DFT results

Compound, Theory, Remark, "ΔG_ads (harmonic approximation, 200 °C, 10 Pa) [eV]", "ΔG_ads (harmonic approximation, 300 °C, 10 Pa) [eV]", "ΔG_ads (harmonic approximation, 400 °C, 10 Pa) [eV]"
CH₃CH₂CH₂CH₃ adsorbate on Mo(110), optB88-vdW//rev-vdW-DF2, the same calculation in rev-vdW-DF2 missed its lab check on binding energies, 0.54, 0.77, 1.00